Computed values

Nb2AsP (space group Imm2)
functional: GGA-PBEsol
remark: doubtful
total EPC strength λ: 0.063
mean free path of electrons at 300 K: 34.19 nm

TiTaCr4 (space group F-43m)
functional: MS-PBEl
average volume per atom: 13 Å^3/atom

Na2Ge2O5 (space group C2/m)
functional: r²SCAN
average of the 5 shortest interatomic distances from the Ge site: 1.846 Å

CdMg2TeSe2 (space group Cc)
functional: GGA-PBEsol
compression modulus: 45 GPa

strontium molybdate (SrMoO4) (space group P4/nbm)
functional: GGA-PBEsol
lowest zone-centre optic mode frequency (negative when imaginary): 72.59 cm-1

ScAuCo4 (space group F-43m)
functional: SevenNet-l3i5 (machine-learned potential)
compression modulus: 138 GPa

Cs2KLa3Te5Se (space group P1)
functional: r²SCAN
ΔEf: -1.8 eV/atom

TaSnVS6 (space group P3m1)
functional: optPBE-vdW
electronic DOS in a window of about ±0.2 eV centered on the Fermi energy: 0.396 states/eV per atom
near-EF spin polarization: 47.59 %
maximum atom-resolved spin moment: 1.170 Bohr magnetons

Ge4Si (space group I4/mmm)
functional: BLYP
average volume per atom: 22 Å^3/atom

HfIn2MgO6 (space group R3), -1.5% [11-20] uniaxial strain
functional: SevenNet-l3i5 (machine-learned potential)
remark: without LO-TO splitting
highest-frequency Γ mode without LO–TO splitting: 640 cm-1

Al2GaPAs2 (space group Imm2)
functional: GGA-PBEsol
theoretical minimum direct energy gap: 1.605 eV

TlIrNbLi (space group F-43m)
functional: GGA-PBEsol
remark: doubtful
mean high-frequency relative permittivity: 25.97
n∞ (orientational average): 5.096

In3ZnSr2 (space group Cm)
functional: r²SCAN
density ρ: 5.755 g/cm3
average nearest-neighbor distance ⟨dNN⟩: 3.028 Å
length of lattice vector a: 11.69 Å
lattice constant b: 4.947 Å
length of lattice vector c: 8.070 Å
β (conventional cell): 133.6 degrees

lutetium titanate (Lu2Ti2O7) (space group C2/m), -1.5% [001] uniaxial strain
functional: PET-OMat-S (machine-learned potential)
remark: without LO-TO splitting
highest-frequency Γ mode without LO–TO splitting: 841 cm-1

IrTi2 (space group I4/mcm)
functional: PET-MAD-S 1.6 (machine-learned potential)
ΔEf: -0.6 eV/atom

AlSCl (space group P3m1)
functional: HSE06+D3
remark: without LO-TO splitting
highest-frequency Γ mode without LO–TO splitting: 590 cm-1